Simulation summary

orthorhombic SnSi3C2Ge2 (Amm2, #38), at a pressure of 6 GPa by PBEsol → longest distance from Si to its first shell of neighbours 1.999 Å, change in volume -5.014 %
monoclinic Pd4SiGe3 (P2_1/m, #11), at a pressure of 6 GPa by r²SCAN → longest distance from Si to its first shell of neighbours 2.842 Å, change in volume -3.773 %
monoclinic NiIrRu2Si8 (P2/m, #10), (001)-plane biaxial strain: -0.5% by r²SCAN → longest distance from Si to its first shell of neighbours 2.987 Å, strain normal to the (001) plane 0.800 %
Ge3Si3N8 (Pm), +2.4% biaxial strain in the (100) plane by PBE → longest distance from Si to its first shell of neighbours 1.817 Å, strain normal to the (100) plane -1.845 %
orthorhombic WGeSi (Cmmm, #65) by PBE → longest distance from Si to its first shell of neighbours 2.736 Å
Pt2GeSi (P21/m), +1.5% biaxial strain in the (010) plane by PBEsol → longest distance from Si to its first shell of neighbours 2.947 Å, strain normal to the (010) plane -1.755 %
Pd2GeSi (Pmn21), -2% biaxial strain in the (010) plane by PBEsol → longest distance from Si to its first shell of neighbours 2.876 Å, strain normal to the (010) plane 2.451 %
monoclinic GeSiO4 (Pc, #7), (001)-plane biaxial strain: +3% by LDA → longest distance from Si to its first shell of neighbours 1.625 Å, strain normal to the (001) plane -0.524 %
monoclinic Sn2GeSi7 (Cm, #8), (010)-plane biaxial strain: -2% by PBE → longest distance from Si to its first shell of neighbours 2.585 Å, strain normal to the (010) plane 1.088 %
monoclinic Ti8Si5Ge3 (P2/m, #10), +1% strain applied along the [001] axis by PBEsol → longest distance from Si to its first shell of neighbours 3.020 Å, mean transverse strain -0.386 %
orthorhombic W5GeSi9 (Fmm2, #42), (001)-plane biaxial strain: -1% by PBE → longest distance from Si to its first shell of neighbours 2.680 Å, strain normal to the (001) plane 0.380 %
monoclinic Zn2GeSiN4 (Pc, #7), -1.2% strain applied along the [001] axis by PBEsol → longest distance from Si to its first shell of neighbours 1.765 Å, mean transverse strain 0.299 %
RuNiGeSi (P21), +0.5% uniaxial strain along [010] by PBEsol → longest distance from Si to its first shell of neighbours 2.972 Å, mean transverse strain -0.180 %
Hf2ZrTiSi4 (Pm), -1.6% biaxial strain in the (010) plane by r²SCAN → longest distance from Si to its first shell of neighbours 2.854 Å, strain normal to the (010) plane 1.190 %
monoclinic TiSiO4 (P2, #3), (010)-plane biaxial strain: +3% by PBE → longest distance from Si to its first shell of neighbours 1.645 Å, strain normal to the (010) plane -2.395 %
orthorhombic Ti7HfSi8 (Pmmm, #47), +1.6% strain applied along the [010] axis by PBEsol → longest distance from Si to its first shell of neighbours 2.936 Å, mean transverse strain -0.611 %
monoclinic GeSi3O8 (C2/m, #12), (100)-plane biaxial strain: -1.5% by PBEsol → longest distance from Si to its first shell of neighbours 1.848 Å, strain normal to the (100) plane 1.517 %
orthorhombic SiSe2, (100)-plane biaxial strain: +1% by r²SCAN+D3(BJ) → longest distance from Si to its first shell of neighbours 2.284 Å, strain normal to the (100) plane -0.648 %
orthorhombic GeSi2 (Imm2, #44), (001)-plane biaxial strain: +0.8% by PBEsol → longest distance from Si to its first shell of neighbours 2.408 Å, strain normal to the (001) plane -0.625 %
monoclinic Ni4SiGe3 (Pm, #6), (100)-plane biaxial strain: -2.4% by r²SCAN → longest distance from Si to its first shell of neighbours 2.394 Å, strain normal to the (100) plane 2.659 %
PtNiSi2 (Pmn21), -2.4% biaxial strain in the (001) plane by LDA → longest distance from Si to its first shell of neighbours 2.669 Å, strain normal to the (001) plane 2.738 %
orthorhombic Pd2Ru3Ge2Si3 (Cmmm, #65), at a pressure of 4.5 GPa by r²SCAN → longest distance from Si to its first shell of neighbours 2.603 Å, change in volume -2.006 %
monoclinic Ti3HfGe2Si6 (P2, #3), at a pressure of 3 GPa by PBE → longest distance from Si to its first shell of neighbours 3.311 Å, change in volume -2.165 %
orthorhombic TiSi2O6 (C222, #21), (001)-plane biaxial strain: +2% by PBE → longest distance from Si to its first shell of neighbours 1.639 Å, strain normal to the (001) plane -2.529 %